Crystal & System & Method & Remark & Result \\
\hline
SiO$_{2}$ on polar 4H-SiC surfaces & Si atom (bonded to 3 C at 1.86 to 1.88 Å and 1 Si at 2.18 Å; bonded to the added Si; 1.4 Å into the 4H-SiC from the interface at the C face (000-1) of 4H-SiC) at Si on C's site (charge 0; 0.4 Å into the 4H-SiC from the interface at the C face (000-1) of 4H-SiC) in a stack & PBEsol ΔSCF on HSE06 geometries & atoms' shifts narrowly missed their lab check; one small model of the interface; the frozen core made Si's shifts 12% too large in test molecules & core-level Si 2p binding-energy shift (relative to the same atom without the defect) -0.62 eV; initial-state part of the Si 2p shift (relative to the same atom without the defect) -0.46 eV; final-state (screening) part of the Si 2p shift (relative to the same atom without the defect) -0.16 eV \\
HfO$_{2}$/SiO$_{2}$ on Si(001), model 2 & Si atom (bonded to 1 F at 1.60 Å, 1 O at 1.63 Å and 2 Si at 2.33 Å; bonded to the added F; 0.6 Å into the Si from the Si/SiO2 interface at the channel's upper face) at a Si dangling bond (backed by two Si and one O) with added F (charge 0; 0.1 Å into the amorphous SiO2 from the Si/SiO2 interface at the channel's upper face) in a stack & PBEsol ΔSCF on HSE06 geometries & atoms' shifts narrowly missed their lab check; one small model of the interface; the frozen core made Si's shifts 12% too large in test molecules & core-level Si 2p binding-energy shift (relative to the mean line inside the Si without the defect) 1.78 eV; initial-state part of the Si 2p shift (relative to the mean line inside the Si without the defect) 1.05 eV; final-state (screening) part of the Si 2p shift (relative to the mean line inside the Si without the defect) 0.73 eV \\
monoclinic HfO2(001) on amorphous SiO2 & Si atom (bonded to 4 O at 1.59 to 1.74 Å; 0.0 Å from the defect's centre; 0.6 Å into the amorphous SiO2 from the interface) at a regular Si atom (as a self-trapping site) (charge +2; 0.6 Å into the amorphous SiO2 from the interface) in a stack & r2SCAN ΔSCF on HSE06 geometries & atoms' shifts narrowly missed their lab check; one small model of the interface; the frozen core made Si's shifts 12% too large in test molecules & core-level Si 2p binding-energy shift (relative to the mean line inside the amorphous SiO2 without the defect) 0.78 eV \\
SiO$_{2}$-on-silicon system with (110) substrate orientation & Si atom (bonded to 1 F at 1.59 Å, 2 O at 1.60 to 1.61 Å and 1 Si at 2.32 Å; bonded to the added F; 1.3 Å into the amorphous SiO2 from the interface) at a Si dangling bond (backed by two O and one Si) with added F (charge 0; 1.7 Å into the amorphous SiO2 from the interface) in a stack & r2SCAN ΔSCF on HSE06 geometries & atoms' shifts narrowly missed their lab check; one small model of the interface; the frozen core made Si's shifts 12% too large in test molecules & core-level Si 2p binding-energy shift (relative to the same atom without the defect) 0.84 eV \\